DFT results

compound  symmetry  system  method  remark  result
2H-tungsten ditelluride  -  2D sheet, 1 layer  DFT-LDA  -  valence band maximum below the vacuum level 4.78 eV
orthorhombic Ca3GeS  Pnma  -  hybrid DFT (HSE06)  -  calculated largest eigenvalue gap in the neighborhood of the Fermi level 1.134 eV; calculated energy of the lowest unoccupied state relative to the highest occupied state 1.134 eV
Ge4Si  C2/m  neutral Ge vacancy (site 1 of 4), 30-atom cell, Ge-rich  DFT (PBEsol)  -  E_form 2.78 eV
cubic Cd2Zr  Fd-3m  Ag_Cd defect, 1 in 16  DFT (PBE)  -  lattice parameter a 7.988 Å; ⟨d⟩ from the doped site to its 6 NNs 2.788 Å; volume change per atom -0.499 %
monoclinic Hf3S5Se3Zr  Pm  neutral Va_S defect (site 2 of 5), 24-atom cell  PW91  doubtful: the moment doesn't fit the electron count, so bands are partly filled on this k-mesh  total spin moment m_s of the cell 1.525 μB; maximum local spin moment 0.218 μB
Hf3TiS8  P-3m1  sheet, 3 layers  DFT (r2SCAN)  -  valence band maximum below the vacuum level 6.49 eV
hexagonal MoS2Se2Ti  P-6m2  -  PBE+D3(BJ)  -  DOS near E_F (about ±0.4 eV) 0.386 states/eV per atom
AgGaSeTe  Cm  (010) surface, 4.0 Å film  optB88-vdW  doubtful: the cells may differ in a second way, such as a distortion that only some of them made, so their differences needn't come from the stated change  DOS near E_F (about ±0.2 eV) 0.250 states/eV per atom